DFT results

## amorphous oxide of Ga and Zn in the atomic ratio 2:1, O atom (bonded to 3 Zn; to 1 Ga and 3 Zn without the defect; 2.40 Å from the defect) at an O vacancy (charge +2; the missing O was bonded to 2 Ga and 2 Zn; nearest metals Ga at 1.8 Å, Zn at 2.3 Å, Zn at 2.6 Å, Ga at 2.6 Å and Zn at 3.0 Å)
LAK on r2SCAN geometries results
remark: such values missed their lab check; a learned potential made the glass; includes a lasting rearrangement of the glass
quadrupole coupling C_Q of ¹⁷O: 4.80 MHz

## amorphous InGaZnO_x (In/Ga/Zn molar ratio 3/1/1), O atom (bonded to 1 In and 2 Ga; 3.10 Å from the defect) at an O vacancy holding two H (charge 0; as two H on metals; the missing O was bonded to 3 In and 1 Ga; nearest metals Ga at 1.8 Å, In at 2.3 Å, In at 2.7 Å, In at 2.7 Å and In at 3.4 Å)
LAK on r2SCAN geometries results
remark: such values missed their lab check; a learned potential made the glass
quadrupole coupling C_Q of ¹⁷O: 4.55 MHz

## low-density a-InGaZnO4 (ρ = 5.24 g/cm³), O atom (bonded to 2 Ga and 1 Zn; 3.02 Å from the defect) at an O vacancy holding two H (charge 0; as two H on metals; the missing O was bonded to 2 Ga and 1 Zn; nearest metals Ga at 1.7 Å, Ga at 1.9 Å, Zn at 3.4 Å, In at 3.9 Å and Ga at 4.1 Å)
HSE06 on r2SCAN geometries results
remark: such values missed their lab check; a learned potential made the glass
quadrupole coupling C_Q of ¹⁷O: 5.00 MHz

## amorphous InGaZnO_x (In/Ga/Zn molar ratio 4/2/3), O atom (bonded to 2 In, 1 Ga and 1 Zn; 3.81 Å from the defect) at an O vacancy (charge 0; the missing O was bonded to 3 In and 1 Zn; nearest metals Zn at 1.8 Å, In at 2.1 Å, In at 2.6 Å, In at 2.7 Å and Ga at 3.1 Å)
LAK on r2SCAN geometries results
remark: such values missed their lab check; a learned potential made the glass
quadrupole coupling C_Q of ¹⁷O: 1.50 MHz

## amorphous InGaZnO_x (In/Ga/Zn molar ratio 2/1/1), O atom (bonded to 4 In; 2.32 Å from the defect) at an O vacancy holding two H (charge +2; as one H on metal and a hydroxyl; the missing O was bonded to 3 In and 1 Zn; nearest metals Zn at 1.8 Å, In at 2.1 Å, In at 2.4 Å, In at 2.4 Å and Ga at 3.8 Å)
r²SCAN results
remark: such values missed their lab check; a learned potential made the glass
quadrupole coupling C_Q of ¹⁷O: 3.85 MHz
field-gradient asymmetry η: 0.60

## amorphous oxide of In and Zn in the atomic ratio 1:1, O atom (bonded to 2 In and 2 Zn at 1.97 to 2.28 Å) (the lower in coupling of 2 such), defect-free, melt-quenched sample 1
LAK on r2SCAN geometries results
remark: such values missed their lab check; a learned potential made the glass
quadrupole coupling C_Q of ¹⁷O: -1.46 MHz

## amorphous InGaZnO_x (In/Ga/Zn molar ratio 1/3/2), O atom (bonded to 1 Ga and 3 Zn; 3.01 Å from the defect) at an O vacancy holding one H (charge -1; as H on metal; the missing O was bonded to 1 In, 1 Ga and 1 Zn; nearest metals Zn at 1.5 Å, Ga at 1.6 Å, In at 2.4 Å, Ga at 3.1 Å and Zn at 3.3 Å)
LAK on r2SCAN geometries results
remark: such values missed their lab check; a learned potential made the glass; the structure isn't a minimum in HSE06; metals trap two of the electrons, and in HSE06 such forms are almost never as stable as charge +1
quadrupole coupling C_Q of ¹⁷O: -3.35 MHz

## amorphous InGaZnO_x (In/Ga/Zn molar ratio 3/2/1), O atom (bonded to 2 In, 1 Ga and 1 Zn at 1.91 to 2.18 Å), defect-free, melt-quenched sample 2
r2SCAN with semicore states results
remark: such values missed their lab check; a learned potential made the glass
quadrupole coupling C_Q of ¹⁷O: -2.23 MHz

## amorphous InGaZnO_x (In/Ga/Zn molar ratio 1/2/1), O atom (bonded to 2 Ga and 1 Zn; 2.48 Å from the defect) at an O vacancy (charge +2; the missing O was bonded to 3 Ga; nearest metals Ga at 2.0 Å, Ga at 2.1 Å, Ga at 2.2 Å, Zn at 2.7 Å and Zn at 3.1 Å)
r²SCAN results
remark: such values missed their lab check; a learned potential made the glass
quadrupole coupling C_Q of ¹⁷O: 4.93 MHz
field-gradient asymmetry η: 0.50

## amorphous oxide of In and Zn in the atomic ratio 2:1, O atom (bonded to 3 In at 2.06 to 2.12 Å), defect-free, melt-quenched sample 2
HSE06 on r2SCAN geometries results
remark: such values missed their lab check; a learned potential made the glass
quadrupole coupling C_Q of ¹⁷O: 4.14 MHz

## amorphous InGaZnO_x (In/Ga/Zn molar ratio 1/3/6), O atom (bonded to 1 In, 1 Ga and 2 Zn; 3.84 Å from the defect) at interstitial H (charge -1; as a hydroxyl; nearest metals Zn at 2.5 Å, Zn at 2.6 Å, Zn at 2.7 Å, Ga at 2.8 Å and Ga at 2.8 Å)
HSE06 on r2SCAN geometries results
remark: such values missed their lab check; a learned potential made the glass; metals trap two of the electrons, and in HSE06 such forms are almost never as stable as charge +1; the sign means little, as η is near 1
quadrupole coupling C_Q of ¹⁷O: -3.65 MHz

## amorphous InGaZnO_x (In/Ga/Zn molar ratio 3/1/2), O atom (bonded to 3 In and 1 Ga; 3.34 Å from the defect) at an O vacancy holding two H (charge +2; as one H on metal and a hydroxyl; the missing O was bonded to 2 In, 1 Ga and 1 Zn; nearest metals In at 2.0 Å, In at 2.2 Å, Ga at 2.2 Å, Zn at 2.9 Å and Ga at 3.4 Å)
LAK on r2SCAN geometries results
remark: such values missed their lab check; a learned potential made the glass; the sign means little, as η is near 1
quadrupole coupling C_Q of ¹⁷O: 3.25 MHz